Computed values

Q: What does PBEsol give for CdSnO3 (cadmium metastannate) in C2/m, no. 12 (+2.4% biaxial strain in the (100) plane, other dimensions held)?
A: The hole mass (harmonic mean over directions) is 2.622 m_e, the energy relative to the unstrained cell is 7.757 meV/atom and the mean in-plane stress, positive in tension is 3.781 GPa.

Task: estimate the PBE result for RuCo2NiSi4 in R-3m, no. 166.
Answer: volume 11.4 Å³/atom

Q: What does vdW-DF2 give for YSb2 in P6/mmm, no. 191?
A: The volume is 31.0 Å³/atom.

Q: What does PBEsol give for GaB2Sb3 in Cc, no. 9?
A: The hole mass (harmonic mean over directions) is 0.167 m_e.

Q: What does r2SCAN+D3(BJ) give for ZnSe (zinc selenide) in P4/nmm, no. 129?
A: The lowest optical phonon at the zone centre (negative if imaginary) is 85.76 cm⁻¹.

Q: What does PBE+SOC give for TaW2Nb in F-43m, no. 216 (on the lattice of TaW2Mo)?
A: The density of states within about 0.2 eV of the Fermi level is 0.642 states/eV per atom and the mean Fermi velocity is 7.089 10⁵ m/s.

Task: estimate the PBEsol result for InAlSb2 in P3m1, no. 156 (on the lattice of GaAlSb2).
Answer: hole mass (harmonic mean over directions) 0.147 m_e

Q: What does PET-OMAD-S (machine-learned potential) give for Mg3SeTe2 in P3m1, no. 156 (remark: without LO-TO splitting)?
A: The highest zone-center phonon is 295 cm-1.